{"compound": "Sr₃SSe₂", "space_group": "Immm, no. 71", "system": "neutral Se vacancy (V_Se), 30-atom cell, from the pure elements", "method": "PBEsol+D3", "remark": "doubtful: it includes the strain energy of another functional's geometry", "formation energy [eV]": 5.29}
{"compound": "TiAg₂Al", "space_group": "P4/mmm, no. 123", "method": "DFT-r2SCAN", "magnetic moment [μ_B/atom]": 0.31}
{"compound": "Zr₅ZnSn₃", "space_group": "P6₃/mcm, no. 193", "system": "Al-for-Zn substitution (Al_Zn), 1 in 4", "method": "DFT-r2SCAN", "substitution energy E_sub [eV]": -0.19}
{"compound": "VCl₃", "space_group": "P3̄1m, no. 162", "system": "atomically thin sheet, 1 layer", "method": "rVV10", "cleavage energy [J/m2]": 0.27}